DFT results

V_Te point defect in a suspended GaTe monolayer
functional: HSE06 hybrid DFT
remark: a charge is only barely stable
stable defect charge q (E_F = midgap): 0.00 e
upper end of the range of stable charges: 2 e
lowest accessible stable charge state q: -2 e

OH group replacing one S atom in a suspended 1T-HfS2 monolayer
functional: r²SCAN+rVV10
stable defect charge q (E_F = midgap): 1 e

an adatom of C on free-standing monolayer InSe
functional: dielectric-dependent range-separated hybrid r²SCAN
stable defect charge q (E_F = midgap): 0.00 e
upper end of the range of stable charges: 1 e
lowest accessible stable charge state q: -1 e

I on Se's site in free-standing monolayer 2H-WSe2
functional: rev-vdW-DF2
stable defect charge q (E_F = midgap): 1 e

substitutional S on the Te site in freestanding 2H-MoTe2 monolayer
functional: HSE06 hybrid DFT
stable defect charge q (E_F = midgap): 0.00 e
only stable charge state: 0.00 e

Pt_S point defect in suspended monolayer 1T-PtS2
functional: rev-vdW-DF2
stable defect charge q (E_F = midgap): 0.00 e

S adatom on free-standing monolayer GaS
functional: HSE06 hybrid DFT
remark: a charge is only barely stable
stable defect charge q (E_F = midgap): 0.00 e
upper end of the range of stable charges: 1 e
lowest accessible stable charge state q: -1 e

N on S's site in free-standing monolayer 2H-WS2
functional: dielectric-dependent range-separated hybrid r²SCAN
stable defect charge q (E_F = midgap): -1 e
upper end of the range of stable charges: 1 e
lowest accessible stable charge state q: -1 e